Computed values

With mTASK, we obtain for orthorhombic Na2CdBr4 (Cmmm) ([001] axis strained uniaxially by -2.25%) (remark: doubtful) a hole effective mass (harmonic mean over directions) of 1.699 m_e. Calculations on trigonal Mg4Zn4Se7Te (P3m1) with MS-PBEl yield a hole effective mass (harmonic mean over directions) of 0.487 m_e. With r2SCAN+D3(BJ), we obtain for monoclinic Ga4Al2P3As3 (Pm) ([100] axis strained uniaxially by +2.4%) a hole effective mass (harmonic mean over directions) of 0.208 m_e. Calculations on monoclinic MnS6F2 (C2/m) with r2SCAN+rVV10 (remark: doubtful) yield a hole effective mass (harmonic mean over directions) of 1.818 m_e. With PBEsol, we obtain for rhombohedral InAsF6 (R-3) a hole effective mass (harmonic mean over directions) of 3.186 m_e. Calculations on hexagonal TlRbLa2O4 (P-6m2) with LDA (VWN) (remark: doubtful) yield a hole effective mass (harmonic mean over directions) of 1.774 m_e. With PBEsol, we obtain for Ba2H3Br (P-3m1) a hole effective mass (harmonic mean over directions) of 0.309 m_e. With revTPSS, we obtain for MgCd2Hg2S5 (R3m) (at 2 GPa) a hole effective mass (harmonic mean over directions) of 0.248 m_e. Calculations on monoclinic Li2CuPS4 (Pc) (cell parameters taken from Li2CuSbS4) with r2SCAN (remark: doubtful) yield a hole effective mass (harmonic mean over directions) of 2.089 m_e. With SCAN+rVV10, we obtain for MgCd3S2Se2 (R3m) a hole effective mass (harmonic mean over directions) of 0.361 m_e. Calculations on triclinic MnC18N5H16O4 (P-1) ([001] axis strained uniaxially by +1.5%) with r2SCAN+rVV10 (remark: doubtful) yield a hole effective mass (harmonic mean over directions) of 1.409 m_e. Calculations on hexagonal CaCdOS (P6_3mc) ([0001] axis strained uniaxially by +1%) with r2SCAN yield a hole effective mass (harmonic mean over directions) of 0.565 m_e. With PBEsol, we obtain for orthorhombic RbHg2ScTe4 (I222) (shear strain of +0.75% between the [010] and [100] directions) a hole effective mass (harmonic mean over directions) of 1.158 m_e, a strain-induced change in total energy of 0.080 meV atom⁻¹ and a shear stress τ of 0.092 GPa. With rev-vdW-DF2, we obtain for triclinic C8H22N2O20 (P-1) (at 1.5 GPa) (remark: doubtful: the cell's symmetry or starting geometry may have kept it from a lower structure) a hole effective mass (harmonic mean over directions) of 3.063 m_e. With r2SCAN+D3(BJ), we obtain for orthorhombic C5H3I2N (Fmm2) a hole effective mass (harmonic mean over directions) of 1.020 m_e. With PBEsol, we obtain for Al3GaSe6 (Cm) (+1.5% biaxial strain in the (001) plane) a hole effective mass (harmonic mean over directions) of 0.511 m_e, a strain-induced change in total energy of 1.881 meV atom⁻¹ and an average in-plane stress (σxx + σyy)/2 (tensile > 0) of 0.859 GPa.